According to r²SCAN+U, AlW2MoO8 (P2/c) has an elastic stiffness constant C46 of 0.7 GPa.

According to r2SCAN, CoNi (I4_1/amd) has an avg. Im ε_inter for λ from 800 to 2500 nm of 33.

According to r²SCAN+rVV10, FrAuBr4 (P2_1/c) has a number of electrons in occupied 5d states per Au atom of 9.2, an Au 5d-band center vs. VBM (occupied states) of -3.70 eV, a number of electrons in occupied 4p states per Br atom of 5.4 and a Br 4p-band center vs. VBM (occupied states) of -1.33 eV.

According to r²SCAN+rVV10, C10H12F2O2S (P21) has an average C Bader charge of 0.12 e, an average H Bader charge of 0.12 e, an average O Bader charge of -1.27 e, an average S Bader charge of 1.30 e and an average F Bader charge of -0.68 e.

According to r2SCAN, Gd2VO4(AsO4) (I-4m2) has an electron effective mass mn* (density of states) of 1.5 m_0, a NC (300 K) of 4.8e+19 cm^-3, a ΔE to next CB (same spin) of 0.22 eV, an E_CBM(opposite spin) − E_CBM of 0.07 eV, a hole mass of 4.1 m_0 and a density-of-states mass md* for holes of 7.8 m_0.

At the r2SCAN level, MgIrGe2 (Cmcm) shows a bulk resistivity times mean free path along the axis where the product is largest of 25.5 ×10⁻¹⁶ Ω m².

At the r2SCAN level, Sc2Mn4Ni3C3 (C2/c) shows a plasma frequency of 1.44 eV, a root-mean-square Fermi velocity of 1.49 ×10⁵ m/s, a product of resistivity and mean free path of 41.3 ×10⁻¹⁶ Ω m², a min. plasma freq. of 1.17 eV, a largest intraband plasma frequency of 1.56 eV and a product of resistivity and electron mean free path along the most favourable axis of 35.4 ×10⁻¹⁶ Ω m².

According to r2SCAN, Cs2Rb4Au2O (I4/mmm) has an absorption cross section per particle volume (C_abs/V) for a small sphere immersed in water, 400 to 700 nm of 5.3 μm²/μm³ and an absorption cross section per particle volume (C_abs/V) for a small sphere immersed in water, 700 to 1350 nm of 32 μm²/μm³.

According to r²SCAN+U, LaCoAsO6 (C2) has an average La Bader charge of 2.32 e, an average Co Bader charge of 1.70 e, an average As Bader charge of 2.88 e and an average O Bader charge of -1.15 e.

According to r²SCAN+rVV10, Ba2SiP2 (P2_1/c) has a main component Vzz of the EFG tensor at Si of 2.35 ×10²¹ V/m² and a silicon electric field gradient (EFG) asymmetry parameter of 0.22.

According to HSE06, lead(II) titanate (PbTiO3) (R-3c) has a calculated bandgap of 2.68 eV.

According to r2SCAN, V3NiGa4 (Pmn21) has an average V Bader charge of 0.68 e, an average Ni Bader charge of -0.51 e and an average Ga Bader charge of -0.39 e.

According to r²SCAN+rVV10, zinc(II) bromide (ZnBr2) (I4_1/acd) has a dNN(Zn–Br) of 2.41 angstrom.

At the r²SCAN+rVV10 level, In2Sn5Bi2 (C2/m) shows an interband imaginary permittivity ε″ at 0.5 eV of 221, an interband imaginary permittivity ε″ at 0.75 eV of 127, an interband imaginary permittivity ε″ at 1 eV of 78, an interband imaginary permittivity ε″ at 1.25 eV of 49, an interband imaginary permittivity ε″ at 1.5 eV of 38 and an interband imaginary permittivity ε″ at 2 eV of 31.

At the r2SCAN level, Ag3Ga11 (Cm) shows an average Ag Bader charge of -0.28 e and an average Ga Bader charge of 0.08 e.

At the r2SCAN level, TiTa2V2B6 (Cmmm) shows a mean atoms-in-molecules (AIM) basin volume for Ti of 8.2 Å³, a mean atoms-in-molecules (AIM) basin volume for Ta of 12.6 Å³, a mean atoms-in-molecules (AIM) basin volume for V of 9.4 Å³ and a mean atoms-in-molecules (AIM) basin volume for B of 9.1 Å³.

According to r2SCAN, Ca11Mn2N10 (Cm) has a NV (300 K) of 1.2e+20 cm^-3, a splitting between the top valence band and the next same-spin band of 0.09 eV and an energy separation between the spin-up and spin-down valence-band maxima of 0.30 eV.

According to HSE06, Fe3N2 (Pbcm) has a calculated bandgap of 0.64 eV.

At the r²SCAN+rVV10 level, PbN2S2 (P2_12_12_1) shows an average volume per atom of 19.6 Å3/atom.

According to r²SCAN+U, samarium nickel oxide (SmNiO3) (Pnma) has a ρ_calc of 7.79 g cm⁻³.

At the r2SCAN level, Ti4ZnAl3 (P4/mmm) shows a Ti 3d contribution to N(EF) in states per eV per Ti atom of 0.92, a Zn 3d contribution to N(EF) in states per eV per Zn atom of 0.014 and an Al 3p contribution to N(EF) in states per eV per Al atom of 0.16.

According to r²SCAN+rVV10, C12H12Cl3N2Sb (P-1) has an electron effective mass m* of 2.20 m_0.

At the r²SCAN+U level, Ca2MnO3(PO4) (Cm) shows an average volume per atom of 13.6 Å3/atom.

At the r2SCAN level, LaScMnGe2 (I-4m2) shows an elastic shear modulus of 55.7 GPa, a Young's modulus (Y) of 135 GPa, a Poisson's coefficient ν of 0.21, a ρ_calc of 5.85 g cm⁻³, a bulk modulus B of 77.0 GPa and a universal anisotropy index A^U of 0.05.